DFT results

formula & symmetry & case & theory & remark & result \\
\hline
Sn on In's site with added H near the interface of amorphous HfO2 on amorphous In3GaZn2O8 & - & 6.6 Å into the amorphous In3GaZn2O8 from interface 1 & HISS & one site in one model; not checked against measurements & hydrogen binding energy (positive when bound, relative to the free atom) for E$_F$ at the top of the valence band of amorphous In$_3$GaZn$_2$O$_8$ 5.62 eV; H binding energy with E$_F$ at midgap of a-In$_3$GaZn$_2$O$_8$ (free-atom reference, positive = bound) 4.02 eV; energy required to remove the H atom to a free atom, with the Fermi level at the CBM of amorphous In$_3$GaZn$_2$O$_8$ 2.43 eV \\
gas-phase ion-pair formation e⁻ + InPhCl2 → InCl2⁻ + Ph⁺ + e⁻ & - & - & r²SCAN-D4//ωB97X-D3(BJ) & not checked against measurements & thermochemical threshold E$_{th}$(0 K) 7.84 eV \\
CoSi2 & Fm-3m & fluorite-type structure, under a constant hydrostatic pressure of 4 GPa, in tension along [100], other stresses relaxed, stress and strain counted from the hydrostatic state & PBEsol & past the first instability in r2SCAN & true stress at 30% elongation 33.3 GPa; true stress at 32.5% elongation 35.8 GPa; true stress at 35% elongation 37.9 GPa; true stress at 37.5% elongation 39.6 GPa; true stress at 40% elongation 41.1 GPa; true stress at 42.5% elongation 42.2 GPa \\
Ti2PbC & P63/mmc & - & r²SCAN + Boltzmann transport & this method missed its lab check & electron-phonon resistivity at 295 K along [100] 14.7 μΩ cm; electron-phonon resistivity at 295 K along [001] 56.7 μΩ cm; orientationally averaged phonon-limited resistivity at 295 K 19.5 μΩ cm \\
SiI3OCH(CH2N(CH3)2)(CH3) adsorbed on Si-terminated NiSi2(111) & - & - & r²SCAN+rVV10//rev-vdW-DF2 & the same calculation in rev-vdW-DF2 missed its lab check & adsorption energy (negative values indicate binding) -1.48 eV; formation energy (against CH4(g), NH3(g), H2O(g), SiH4(g), HI(g) and H2(g)) 0.59 eV \\
gas-phase dissociative attachment (e + BBr$_2$(SH) → SH + BBr$_2$⁻) & - & - & B2GP-PLYP-D3(BJ)//ωB97X-D3(BJ) & not checked against measurements & thermochemical threshold E$_{th}$(0 K) 2.91 eV \\
lutetium-doped Hf$_{0.5}$Zr$_{0.5}$O$_2$ in the polar Pca2_1 phase, Lu on 6.25% of cation sites with compensating V_O on 1.56% of O sites & - & zero stress, one Hf$_{15}$Zr$_{15}$Lu$_2$O$_{63}$ special quasirandom structure (SQS) & PBEsol & not checked against measurements & a-axis lattice constant 5.248 angstrom; lattice constant b 5.045 angstrom; c-axis lattice parameter 5.079 angstrom \\
single platinum adatom at the B-type step edge, with its triangular microfacet, on copper (111) & - & - & RPBE & the adatom is metastable, as it's lower once it enters or rearranges the surface & adatom energy at the step bottom relative to the terrace -0.843 eV \\
wurtzite AlN co-doped with Zn (16.7% of cation sites) and Ti (16.7% of cation sites) & - & (0001) film, 0% epitaxial strain, one Al$_{32}$Zn$_8$Ti$_8$N$_{48}$ SQS supercell & HSE06 on r²SCAN+rVV10 geometries & this method missed its lab check & calculated band gap (counting any defect levels) 2.49 eV \\
rock salt AlN with Hf on 12.5% of the cation sites and compensating vacancies on 4.17% of the cation sites & - & stress-free, one quasi-random Al40Hf6N48 cell & r2SCAN & the same calculation in r2SCAN+rVV10 missed its lab check & energy difference from the wurtzite phase, E − E$_{wurtzite}$ 247.2 meV per formula unit \\
the reaction CH3CH2OH* → CH3CH2O* + H* on Co(0001) & - & - & RPBE//rev-vdW-DF2 & not checked against measurements & ΔE$_r$ (each adsorbed species calculated separately) -0.57 eV \\
the gas-phase dissociative electron attachment e⁻ + ZrEtCl2 → ZrEtCl⁻ + Cl & - & - & ωB97M-V//ωB97X-D3(BJ) & not checked against measurements & thermochemical threshold E$_{th}$(0 K) 4.52 eV \\
Al-for-Ru substitution in amorphous Ru$_{80}$P$_{20}$ & - & unweighted average over sites & r2SCAN & this method missed its lab check; a learned potential made the glass; sites were chosen for an easy hop of the host's atom & ΔQ relative to Ru self-diffusion (ΔE$_m$ − E$_b$, vacancy mechanism, E$_b$ > 0 for attraction) -0.65 eV \\
amorphous Al$_2$O$_3$ film on amorphous SiO$_2$ & - & O atom (bonded to 1 Si at 1.73 Å and 2 Al at 1.83 to 1.85 Å; 4.2 Å from the defect's centre; 1.3 Å into the amorphous Al2O3 from the interface) at an O vacancy with added H (charge -1; 1.2 Å into the amorphous Al2O3 from the interface) in a stack & PBEsol ΔSCF on HSE06 geometries & atoms' shifts narrowly missed their lab check; one small model of the interface; atoms move off their sites & O 1s CLS vs. the same atom with the defect absent -0.90 eV; ΔE$_B$^initial(O 1s) vs. the same atom without the defect -0.73 eV; final-state component of the O 1s CLS vs. the same atom in the defect-free cell -0.17 eV \\
amorphous indium gallium zinc oxide (In:Ga:Zn = 5:1:3 in atomic ratio) with interstitial oxygen & - & at a site where it rests at charge 0 as a peroxide ion, with O bonded to Ga at 2.03 Å, Zn at 2.14 Å, In at 2.37 Å, and O bonded to Zn at 2.13 Å, Zn at 2.21 Å, In at 2.31 Å & HSE06 (relaxed in HSE06) & a learned potential made the glass; not checked against measurements, and a related check on crystals missed; the RPA puts such levels lower in energy; one site in one model & (2−/0) CTL below the CBM 0.66 eV \\
monoclinic ZrO2 & P21/c & Cl on O's site, charge 0, spin 1/2, on the O site with 3 Zr at a mean 2.09 Å, about C1 symmetry, nucleus: Cl with 3 Zr at 2.44 to 2.60 Å and 3 O at 2.64 to 2.71 Å, part of the defect, 2.44 Å from the atom with the most spin & PBEsol on HSE06 geometries & the isotropic part lacks core polarization; in a test radical the isotropic part was over 25% off the all-electron value & isotropic part of the ³⁵Cl hyperfine interaction -2.27 MHz; anisotropic ³⁵Cl hyperfine parameter b (A∥ = a + 2b) -0.32 MHz \\